Computed values

The F_i-Si_Ga complex in IGZO (InGaZnO4) (P2/m) (with its cations ordered, net spin 2 μB at charge +2 and 1 μB at charge +1) was studied in HSE06 (remark: the same atoms are lower as another defect; the pair isn't bound at some charges), where its transition level ε(2+/+) measured from the VBM equals 0.16 eV and its transition level ε(2+/+) measured down from the CBM equals 2.86 eV.

Within TASK on r²SCAN geometries, substitutionally Ta-doped Zn2SnO4 (P4122) (6.25% of Zn sites, 1.5×10²¹ cm⁻³) (periodic array of neutral dopants, site beside 6 O, at the undoped r2SCAN lattice, site symmetry 1, no spin-orbit coupling) (remark: not checked against measurements; its carriers are neither clearly free nor bound; the conduction band edge is ill-defined) is found to have a doping-induced shift of the lowest sublevel of the split conduction band edge (majority spin) of -1.285 eV, a majority-spin spectral weight of the lowest CBM sublevel of 33 %, an energy change from undoped to doped crystal for the second-lowest majority-spin sublevel of the conduction band minimum of 0.404 eV, a spectral weight of level 2 (second-lowest in energy) of the split conduction band edge, majority spin of 28 %, a shift on doping of the third-lowest level of the split conduction band edge (majority spin) of 0.505 eV and a majority-spin spectral weight of the third-lowest level of the split bottom of the conduction band of 34 %.

a slab model of the orthorhombic Pca21 HfO2 (101) surface (free-standing, 8 cation layers) (polar axis c, with 1 × (O added as a peroxide) on each face per 36 Å² cell) was studied in LDA on r²SCAN+rVV10 geometries (remark: not checked against measurements; includes the effect of the field from its faces' net charge; the bare film is only metastable; it may have no barrier to the lower form; only metastable), where its ΔE per O added as peroxide (from bare film + O2, ΔE < 0 favourable) equals -0.808 eV.

one magnesium atom incorporated on the zirconium sublattice of ZrSi2 at 4.3 Å below the silicon-terminated (021) face (axes c < a < b) was studied in r²SCAN+rVV10 on rescaled rev-vdW-DF2 geometries (remark: the same calculation in rev-vdW-DF2 missed its lab check on pure metals), where its substitutional formation energy E_form (Mg supplied by solid magnesium, Zr removed to solid zirconium) equals 3.33 eV and its segregation energy E_seg with respect to the same type of site at a depth of 4.6 Å (negative if this site is favoured) equals 0.11 eV.

An In atom (bonded to 5 O at 2.02 to 2.36 Å) in amorphous ternary oxide containing indium and zinc in a mole ratio of 5 to 1 (defect-free, quenched sample 4) was studied in HSE06 on r²SCAN geometries (remark: such values missed their lab check, which had only other elements; a learned potential made the glass; the sign means little, as η is near 1), where its nuclear quadrupole interaction constant C_Q(¹¹⁵In) equals 344 MHz.

Within ωB97M-V/SMD//B3LYP-D4, the second intermediate in the aqueous cleavage of the Si-Si bond of SiF3-SiF3 (a cluster model of silicon) by F⁻ (3 further explicit waters, etchant at 1 mol/L, associative path; at this point: adduct) is found to have a Wiberg bond index of the Si–Si bond to the leaving group of 0.75, an IAO atomic charge at the Si centre of 1.66 e, an IAO partial charge of the leaving silicon atom of 1.47 e and a WBI of the newly formed Si–O bond of 0.35.

an O vacancy near the interface of SiO2 on the polar faces of GaN (1.1 Å into the amorphous SiO2 from interface 2, the N face, (000-1), of GaN against SiO2, total charge 0, reaction: Si-Si + HF → Si-F + H-Si) was studied in RPBE (remark: one path at one site in one model; not checked against measurements), where its energy of the final state relative to the initial state equals 0.51 eV.

Within r²SCAN+rVV10 with HSE06 band edges, the Pd_i defect in GeAsSe (Pnna) (remark: a lower state may be missing; a further charge may be stable) is found to have a highest thermodynamically stable charge state of 2 e and a lowest stable charge state of 0.00 e.

Within ωB97M-V/C-PCM//B3LYP-D4, the aqueous cleavage of the Si-Si bond of SiF3-Si(SiH3)(GeH3)2 (a cluster model of SiGe) by OH⁻ (3 further explicit waters, etchant at 1 mol/L, associative path) (remark: this method missed its lab check; no saddle was found, so a constrained structure stands in for it) is found to have a ΔG‡(TS1) vs. separated reactants (Si–O formation + H transfer, 25 °C) of 44.5 kJ/mol.

Within B2GP-PLYP-D3(BJ)//ωB97X-D3(BJ), the gas-phase ion-pair formation e⁻ + NbF5(NMe3) → NbF5⁻ + NMe3⁺ + e⁻ (remark: not checked against measurements) is found to have a thermochemical reaction threshold ΔE(0 K) of 7.25 eV.

a shorted capacitor of wurtzite Al0.67Sc0.33N (0001) between Mo(110) electrodes (8 cation planes thick, ordered alloy with zigzag chains of the rarer cation, bcc Mo strained to fit the film, abrupt single-domain model, with 1/3 N removed and 1/3 O added for each outermost cation at its top interface, polarized toward the top interface) was studied in PBEsol with a finer k-mesh on r²SCAN+rVV10 geometries (remark: the same calculation in HSE06 missed its lab check), where its electron Schottky barrier height with polarization pointing away from the interface equals 0.79 eV, its electron Schottky barrier height with polarization pointing toward the interface equals 0.63 eV, its hole barrier height for polarization directed away from the interface equals 2.01 eV and its φBp at the interface where P points from the film into the electrode equals 2.16 eV.

Within rev-vdW-DF2//r²SCAN+rVV10, the ligand transfer F* + Hacac → acac* + HF, which hands acac to a top Al atom (originally bonded to 5 F) on α-AlF3 (11-20) (1.39 nm² cell) (remark: not checked against measurements) is found to have an E_ads before reaction (negative = bound) of -2.12 eV, a reaction energy to the adsorbed products, referenced to the separated reactants, excluding desorption of -2.15 eV and a ΔE (separated reactants → separated products, most stable surface structure found) of -1.31 eV.

Within rev-vdW-DF2, the reaction SiH2I2* → SiHI2* + H* on Si-terminated PtSi(011) (axes b < a < c) precovered with 6.3 Cl per nm² (1.58 nm² cell) (remark: this method missed its lab check on clean surfaces' barriers; the surface itself rearranges; it binds differently on the clean surface) is found to have a change in transition-state energy from the clean surface, with both energies relative to the gas of 1.15 eV.

Cr on Si's site in zinc-blende SiGe (F-43m) (an ordered alloy, charge -1, spin 3/2, about C3v symmetry, nucleus: Ge with 4 Si at 2.40 to 2.41 Å, 6.06 Å from the atom with the most spin, mean of 6 alike) was studied in r²SCAN on HSE06 geometries (remark: may be spin-contaminated), where its N↑ − N↓ in the atom's Voronoi cell equals -0.013 electrons.

Within r²SCAN+rVV10, the removal of one surface atom as NH3(g) on initially bare GaN(10-10), after adsorbing 4.1 HBr per nm² (0.99 nm² cell) (remark: not checked against measurements; an upper bound) is found to have a removal energy at the easiest site found, with any ligands taken from the surface of 6.08 eV.

Within HISS, N replacing O near the interface of an amorphous Al2O3 layer on amorphous InGaZnO4 (2.6 Å into the amorphous Al2O3 from interface 2, at a site bonded to 2 Al) (remark: one site in one model; shallow levels aren't counted; includes a wider rearrangement of the stack; a more oxidized form may be more stable; a charge that is stable in HSE06 wasn't tried in r2SCAN; its depth differs with its charge) is found to have a stable charge state at the a-InGaZnO4 VBM of 5 e and a thermodynamically stable charge state for EF at the a-InGaZnO4 CBM of -1 e.

Within RPBE on rescaled rev-vdW-DF2 geometries, subsurface interstitial O beneath the Mo/Si-terminated tetragonal MoSi2(110) surface (the most weakly bound atom of an adsorbed layer of 9.3 O atoms/nm² (5 per cell), with the others left on the surface, most stable site up to 2.15 Å deep) (remark: the same calculation in rev-vdW-DF2 missed its lab check on pure metals; metastable, as a structure with a displaced host atom lies lower) is found to have an E_rel with respect to O_ads of 0.99 eV.

Ag in solid solution in titanium monosilicide (TiSi) (Pnma) (rich limits set by the pure elements or spontaneous vacancies, ignoring other compounds) was studied in optB86b-vdW on r²SCAN geometries (remark: the same calculation in r2SCAN missed its lab check; this route is in doubt), where its Ti-rich equilibrium activation enthalpy of diffusion via V_Si, with its most stable site as the zero of energy equals 4.05 eV and its Q (V_Si mechanism, equilibrium, Si-rich, from the most stable site) equals 6.24 eV.

Within HSE06, Co on Al's site in InAl3P4 (P-43m) (an ordered alloy) (remark: this method missed its lab check on levels) is found to have a ZPL of the conduction-band-to-defect transition (initial charge state 0) of 2.03 eV, a Franck–Condon relaxation energy on electron trapping by the 0 charge state of 0.18 eV, a mean phonon energy ħω for electron capture at q = 0 of 35 meV, a lower bound on the Huang–Rhys factor S for electron capture in charge state 0 of 5.1, a classical energy barrier to non-radiative electron capture by the defect in charge state 0 of 4.80 eV and a free-to-bound emission peak (radiative electron capture, initial q = 0) of 1.85 eV.

Within ωB97M-V with measured sublimation enthalpies and rev-vdW-DF2's formation energy of the solid, the reaction CoCp(CO)2(g) + 2 SiH2Cl2(g) → CoSi2(s) + 5/2 C2H2(g) + 2 CO(g) + 4 HCl(g) (remark: this method missed its lab check) is found to have a reaction enthalpy ΔH at T = 298 K of 6.13 eV.

the loss of one H atom from adsorbed Ir(CH2CHCH2)(CO)3 to the Ir(111) surface, leaving Ir(CH2CHCH)(CO)3* and H*, at a CH2CHCH2 precoverage of 3.1 per nm² (1.61 nm² cell) was studied in harmonic transition-state theory on r²SCAN+rVV10//rev-vdW-DF2 (remark: the same calculation in rev-vdW-DF2 missed its lab check on clean surfaces' barriers; the barrier may be far too high, as the path may not begin at the reactant's lowest pose; may be too fast, as any rise to the separated fragments isn't counted), where its log10(sr) at 300 °C, with sr the reactive sticking coefficient without blocking by the layer equals 0.0.

Within r²SCAN molecular dynamics, the recoil ejection of SiF from the surface of Si(110), with one H on each top Si atom, then modified (H replaced by F: 2.4 per nm²) (kick along the outward normal to the group SiF as a whole, which has 3 Si-Si bonds to the surface and whose Si lies 1.31 Å below the highest atom, 1.25 nm² cell at 0 K, one trajectory after a recoil of 10.07 eV) is found to have a change in potential energy ΔU at t = 92.09 fs of 7.33 eV and a change in potential energy ΔU at t = 119.09 fs of 7.67 eV.

An O atom (bonded to 3 In and 1 Ga; to 2 In and 2 Ga without the defect; 3.59 Å from the defect) at an O vacancy holding one H (charge +1; as H on metal; the missing O was bonded to 2 In and 2 Ga; nearest metals Ga at 1.9 Å, In at 2.3 Å, Ga at 2.4 Å, In at 2.5 Å and Ga at 3.4 Å) in amorphous ternary oxide containing indium and gallium in a mole ratio of 3 to 1 was studied in HSE06 on r²SCAN geometries (remark: such values missed their lab check; a learned potential made the glass; the structure isn't a minimum in HSE06; includes a lasting rearrangement of the glass), where its ¹⁷O quadrupolar coupling constant C_Q equals -3.23 MHz.

the gas-phase ligand exchange Nb((CH3)3CN)(N(CH3)2)3 + Al(CH3)2Cl → Nb((CH3)3CN)(N(CH3)2)2Cl + Al(N(CH3)2)(CH3)2 was studied in ωB97M-V//ωB97X-D3(BJ) (remark: not checked against measurements), where its ΔHr(T = 298 K) equals -24.6 kJ/mol, its ΔG_rxn (100 °C, 1 bar) equals -24.6 kJ/mol, its ΔG_rxn (200 °C, 1 bar) equals -24.7 kJ/mol, its ΔG_rxn (300 °C, 1 bar) equals -24.8 kJ/mol and its ΔG_rxn (400 °C, 1 bar) equals -25.0 kJ/mol.